Simulation summary

## the reaction HfCp2(NH)Cl* → HfCp2(NH)* + Cl* on Hf/N-terminated HfN(100)
rev-vdW-DF2 results
hafnium-chlorine distance in the activated complex (bond being broken): 3.55 Å
modulus of the imaginary harmonic frequency of the transition structure on a rigid slab: 19 cm^-1
q_Bader(ads) at the TS: -1.19 e
zero-point energy correction to the forward activation energy: -0.01 eV